Computed values

| formula | space group | case | functional | remark | result |
|---|---|---|---|---|---|
| nitrided SiO₂/4H-SiC (polar faces) | - | Si atom (bonded to 2 O at 1.62 to 1.63 Å and 2 N at 1.67 to 1.92 Å; 2.5 Å from the defect's centre; 1.7 Å into the amorphous SiO2 from the interface at the Si face (0001) of 4H-SiC) at an O vacancy (charge +2; 3.9 Å into the amorphous SiO2 from the interface at the Si face (0001) of 4H-SiC) in a stack | r2SCAN ΔSCF on HSE06 geometries | atoms' shifts narrowly missed their lab check; one small model of the interface; the frozen core made Si's shifts 12% too large in test molecules; includes this model's interface dipole; not converged with the cell's size | core-level Si 2p binding-energy shift (relative to the mean line inside the 4H-SiC without the defect) 3.50 eV |
| clean Ti(0001) | - | surface Ti atom (bonded to 9 Ti, and to Cl and W of the adsorbate; 0.1 Å above the adsorbate-free surface's top heavy atom; one of 2 alike) beside the adsorbed product of the step WCl5 → WCl4* + Cl*, adsorbate coverage of 0.84 per nm² | r2SCAN on r2SCAN+rVV10 geometries | the product may have lower forms | Bader charge of Ti (ground state) 0.37 e; Bader charge of Ti (with the core hole, counting its charge) -0.28 e |
| GeO₂ (amorphous) | - | one HF molecule, at one cell's bottleneck, in a ring of 9 Ge and 9 O atoms, centred 2.43 Å from the nearest atom of the undisturbed glass, closest contact H to O 1.75 Å | rev-vdW-DF2 on r2SCAN+rVV10 geometries | not checked against measurements; a learned potential made the glass | barrier to permeation (highest point of the easiest path through the glass, relative to the free gas) -0.02 eV; barrier to diffusion (highest point of the easiest path through the glass, relative to the lowest site) 0.48 eV |
| zinc-blende Ge₀.₅Si₀.₅ | - | Au interstitial, ordered model, q = +1, n_def = 1×10²⁰ cm⁻³, without phonon-carrier scattering | PBEsol (partly with r2SCAN force constants) + T-matrix and Boltzmann transport | the same calculation in r2SCAN missed its lab check on dopants that give free carriers; may not be converged in the phonon mesh; the real, disordered material conducts heat much less well; rough, as an atom is too loosely held to be harmonic | lattice thermal conductivity at 300 K (free paths limited by boundaries to 20 nm) 6.27 W/(m K); lattice thermal conductivity at 300 K (free paths limited by boundaries to 100 nm) 10.8 W/(m K); lattice thermal conductivity at 300 K (free paths limited by boundaries to 1000 nm) 15.6 W/(m K) |
| HfAl₃ | I4/mmm, tetragonal | isolated [001] wire in vacuum, 0.94 nm in diameter,, D0₂₂ structure, 36 atoms per repeat, Al₂₇Hf₉, 300 K, current along the wire axis | PBEsol on rescaled r2SCAN geometries | not checked against measurements; partly reconstructed from the ideal cut; a lower structure may have been missed | ballistic conductance (Fermi level shifted by -0.2 eV) 1.84 G₀; ballistic conductance (Fermi level shifted by -0.1 eV) 2.16 G₀; ballistic conductance (Fermi level shifted by +0.1 eV) 1.20 G₀; ballistic conductance (Fermi level shifted by +0.2 eV) 1.78 G₀ |
| Ga dangling bond (backed by three N) with the Ga replaced by Ge, near the interface of SiO₂ on the polar faces of GaN | - | Ga-face GaN(0001)/SiO₂, interface no. 1, 0.6 Å on the GaN side | TASK | one site in one model; shallow levels aren't counted; the defect moves or rebonds away from this site; the carrier is trapped on other atoms nearby | stable charge with the Fermi level at the VBM of GaN 2 e; stable charge with the Fermi level at the CBM of GaN -1 e |
| aqueous cleavage of the Sn-O bond of Sn(OH)3-OIn(OH)2(H2O) (a cluster model of an oxide of In, Ga, Zn or Sn, such as IGZO or ITO) by H2O2 (keeping its O-O bond) | - | 1 M etchant, 3 more waters treated explicitly, bond from the metal to the incoming group forms first | PBE0-D3(BJ)/SMD//B3LYP-D4 | this method missed its lab check; the metal has fewer neighbors than in many solids, so may react far more easily than its film; the metal may hold too few waters; ωB97M-V's barriers on metals are below measured ones; forms with a further bridge, which can be much lower, were left out | Gibbs energy barrier at 25 °C (largest rise from the reactants or any minimum reached first) 40.9 kJ/mol; log10 of the Eyring rate per bond in s⁻¹ (25 °C, 1 mol/L of etchant) 5.6 |
| Ni at the grain boundary of a Σ13 (431)[1̄11] symmetric tilt bicrystal of bcc Mo | - | solute concentration per unit boundary area: 0.99 nm⁻² | RPBE | the same calculation in r2SCAN missed its lab check | segregation energy from its most stable site in bulk Mo (negative if bound) (most stable site) -0.90 eV |
| attack by two HF(aq) on the SiN_x model cluster Si(NH₂)F₂-NHSiH₃ with rupture of the Si–N bond | - | microsolvated by 3 additional H2O, c(preassociated etchant) = 1 mol/L, associative path | ωB97M-V/SMD//B3LYP-D4 | this method missed its lab check | electronic energy of the reactant complex relative to the separated reactants -31.7 kJ/mol; electronic energy of the first transition state relative to the separated reactants (Si-F forms) -25.6 kJ/mol; electronic energy of the first intermediate relative to the separated reactants (adduct) -116.5 kJ/mol; electronic energy of the second transition state relative to the separated reactants (Si-F forms and H transfer) -92.9 kJ/mol; electronic energy of the second intermediate relative to the separated reactants (adduct) -130.7 kJ/mol; electronic energy of the third transition state relative to the separated reactants (2 H transfers) -129.7 kJ/mol |
| amorphous In-Ga oxide (In:Ga = 1:1) | - | O atom (bonded to 1 In and 2 Ga; 3.78 Å from the defect) at an O vacancy (charge +2; the missing O was bonded to 3 Ga; nearest metals Ga at 2.2 Å, Ga at 2.2 Å, Ga at 2.8 Å, Ga at 2.9 Å and Ga at 3.5 Å) | DFT-r2SCAN | not checked against measurements; a learned potential made the glass; without the cell's charged background, about 0.2 eV higher per unit of positive charge; with the core hole its sign may differ | initial-state O 1s binding-energy shift (relative to its element's mean in the defect-free film) -0.20 eV; initial-state O 1s binding-energy shift (relative to the same atom without the defect) 0.02 eV |
| a regular Si-N bond near the interface of Si2N2O on Si(001) | - | 2.2 Å into the amorphous Si2N2O from interface 1, total charge 0, reaction: Si-N + H2 → Si-H + H-N | r2SCAN+rVV10 | one path at one site in one model; the top is that of the reactants' approach, before the bond breaks; not checked against measurements | energy of the transition state relative to the neutral site alone and H2 in the gas 1.49 eV |
| rock-salt magnesium oxide | - | Ti atom occupying a Mg lattice site, charge +1, spin 1/2, about D4h symmetry, nucleus: Ti with 6 O at 2.01 to 2.09 Å, part of the defect and with the most spin | DFT-HSE06 | not checked against measurements | quadrupole coupling eQVzz/h of ⁴⁷Ti 35.6 MHz; field-gradient asymmetry η 0.00 |
| reaction H2* → 2 H* on Al/Co-terminated CoAl(110) precovered with 14.3 Al per nm² | - | surface cell area 0.91 nm² | r2SCAN+rVV10//rev-vdW-DF2 | not checked against measurements; an adsorbed state may be short-lived; the slab's lower magnetic state isn't used | reaction energy (each species adsorbed separately) -0.92 eV |
| AlN | P63mc | recoiling Al atom, wurtzite structure, bonded to 4 N, 192-atom cell at 0 K, kicked about 3° off [000-1], 69° from pointing at a bonded neighbour, on a line that passes 0.2 Å from the N atom 3.1 Å ahead | r2SCAN molecular dynamics | - | farthest excursion of the struck atom (after a recoil of 35.7 eV) 2.02 Å; farthest excursion of the struck atom (after a recoil of 42.8 eV) 2.12 Å; farthest excursion of the struck atom (after a recoil of 51.4 eV) 2.23 Å; farthest excursion of the struck atom (after a recoil of 61.6 eV) 2.38 Å; farthest excursion of the struck atom (after a recoil of 74 eV) 2.55 Å; farthest excursion of the struck atom (after a recoil of 88.7 eV) 2.87 Å |
| the reaction TiBr4(g) + 2 SiHCl3(g) + 4 H2(g) → TiSi2(s) + 4 HBr(g) + 6 HCl(g) | - | - | optB88-vdW//rev-vdW-DF2 | this method missed its lab check, putting depositions too far uphill | electronic reaction energy 8.46 eV; reaction free energy with each gas at 1 bar (200 °C) 6.38 eV; reaction free energy with each gas at 1 bar (300 °C) 5.96 eV; reaction free energy with each gas at 1 bar (400 °C) 5.55 eV |
| the reaction N2H4* → 2 NH2* on Ru(0001) precovered with 9.8 CO per nm² | - | 1.02 nm² cell | harmonic transition-state theory on rev-vdW-DF2 | this method missed its lab check on clean surfaces' barriers | log10 of the forward rate constant in s⁻¹ (200 °C) 6.2; log10 of the forward rate constant in s⁻¹ (300 °C) 7.5; log10 of the forward rate constant in s⁻¹ (400 °C) 8.4; log10 of the backward rate constant in s⁻¹ (300 °C, per site at unit coverages) -3.4 |